Pt2Al3 (P-3m1), substitutional scandium impurity at the platinum site (Sc_Pt), 1 in 18
functional: OFR2
density of states within about 0.4 eV of the Fermi energy: 0.231 states/eV per atom

A15 Cr3Rh (Pm-3n), substitutional lutetium impurity at the rhodium site (Lu_Rh), 12.5% Lu
functional: EV93
density of states within about 0.4 eV of the Fermi energy: 1.262 states/eV per atom
spin polarisation of the electronic states near the Fermi level: 4.93 %
largest on-site spin moment: 0.604 μB

In3Sn3Se8 (R-3m)
functional: r2SCAN meta-GGA
density of states within about 0.4 eV of the Fermi energy: 0.377 states/eV per atom

Mg2AlNb6C3 (Cm)
functional: r²SCAN+SOC
density of states within about 0.4 eV of the Fermi energy: 0.421 states/eV per atom
ΔE_mix vs. R3m MgNb2C and R3m AlNb2C: 0.841 meV atom⁻¹

A15 Nb3Pt (Pm-3n), Pb substituting for Nb, 16.7% Pb
functional: r2SCAN meta-GGA
density of states within about 0.4 eV of the Fermi energy: 0.806 states/eV per atom

TaNb2W4Mo (Pmmm), neutral Ta vacancy, 32-atom cell
functional: r2SCAN meta-GGA
density of states within about 0.4 eV of the Fermi energy: 0.595 states/eV per atom

SrCaGaSi (Amm2)
functional: OFR2
density of states within about 0.4 eV of the Fermi energy: 0.391 states/eV per atom

Y6PdIn2 (P-62m), neutral boron in an interstitial position (B_i), 27-atom cell
functional: HSE06 hybrid DFT
density of states within about 0.4 eV of the Fermi energy: 0.876 states/eV per atom